HfTi2SnC2Sb in P2/m; r2SCAN; magnetic moment per atom 0.0 μB per atom
CsRb2VSe3S in Pnma; r2SCAN+rVV10; shear modulus 10 GPa; elastic modulus (E) 27 GPa
ZnGa2Se2S2 in P-421m; r2SCAN; formation energy per atom -0.8 eV atom⁻¹
Ca15Pd(O2)16 in I4/mmm; r2SCAN; magnetic moment per atom 0.0 μB per atom
HfPbB in P-3m1; revTPSS; magnetic moment per atom 0.0 μB per atom
MoRe2As7 in I4/mmm, (112) surface; r2SCAN; r2SCAN molecular adsorption energy of H2 -0.48 eV
LiSr7Ir16O48 in P31m; r2SCAN; formation energy per atom -1.3 eV atom⁻¹
AgAl3AsPS2 in Pmc2_1; r2SCAN; magnetic moment per atom 0.0 μB per atom
Sr7Nb2O12 in P2/c; MS2; volumetric mass density 5.07 g/cm^3
Ta10Ge6Si in P-31m, (10-11) surface; r2SCAN; surface formation energy 2.0 J m⁻²
spinel HgAl2S4; G0W0 with spin-orbit coupling; calculated band gap 2.7 eV
BaBiO2Cl in Cmcm; r2SCAN; B_0 42 GPa
TlSrPb2SnV3O12 in P-1; HSE06; magnetic moment per atom 0.0 μB per atom
BaLa3W8Si8C4 in P4/mmm; r2SCAN; magnetic moment per atom 0.0 μB per atom
Pb4Pt3Sn5O24 in P2; HSEsol; calculated smallest direct gap 1.97 eV; calculated band gap including spin-orbit coupling 1.83 eV; volumetric mass density 9.20 g/cm^3; formation energy with respect to competing phases 31 meV per atom
Li3NbO4 in Pnma; r2SCAN; magnetic moment per atom 0.0 μB per atom
HgZn37MnPtTe40 in Pm; r2SCAN+rVV10; V/N 28 Å³ per atom
IrCuAl2 in Fm-3m; r2SCAN+rVV10; volumetric mass density 9.73 g/cm^3; energy of cohesion 5.42 eV atom⁻¹; D(E_F) 0.341 per eV per atom
ordered LaIn0.5Al0.5O3 in Cmc2_1, (010) surface; r2SCAN+rVV10; IE (semilocal DFT) 5.85 eV; electron affinity χ from a semilocal functional 2.69 eV
post-aragonite SrCO3; r2SCAN+rVV10; formation energy per atom -2.4 eV atom⁻¹ [expt.: SrCO3 (Pnma): formation enthalpy = -2.5291 eV/atom (298 K)]
PoO(TeO3) in Pca21; DD-RSH-CAM with spin-orbit coupling; calculated band gap 3.0 eV
Sc5NSe5 in C2/m; PBEsol; shear modulus 48 GPa; elastic modulus (E) 121 GPa
Ba2Au3Zn in P6/mmm; r2SCAN; volumetric mass density 9.15 g/cm^3; formation energy with respect to competing phases -1 meV per atom; energy of cohesion 3.35 eV atom⁻¹; D(E_F) 0.62 per eV per atom
MnVO4 in I4_1md; r2SCAN+U; maximum atomic magnetic moment μ_max 2.73 Bohr magnetons; J_s 0.81 T; E(lowest non-FM order) − E(FM) 20.7 meV per magnetic atom
TiNbSnB3 in P-6m2; r2SCAN; formation energy per atom -0.7 eV atom⁻¹
Al4RhF15 in R32; r2SCAN; V/N 11 Å³ per atom
Ta2O3(OH)4·5H2O in C2; r2SCAN+rVV10; magnetic moment per atom 0.0 μB per atom
Sc32RuBi15Sb16 in Pm-3m, (100) surface; r2SCAN (remark: on the Sc8RuBi6Sb side of (100), next to Ru and Sc, at a higher saddle than the lowest, with the bond at 1.16 Å); r2SCAN transition-state energy for N2 dissociation -0.25 eV
V2S in P4/nmm; r2SCAN; shear modulus 50 GPa; elastic modulus (E) 119 GPa
La3Cu5 in Pnma, elements: metals; r2SCAN (remark: another defect is cheaper); minimum swap energy ΔE_swap over pairs of unlike atoms 1.60 eV
ordered ThCd0.5Zn0.5AsN in R3m; r2SCAN+rVV10; V/N 20 Å³ per atom
La3InHf5Se3S10 in C2/m, (001) surface; r2SCAN; surface formation energy 0.1 J m⁻²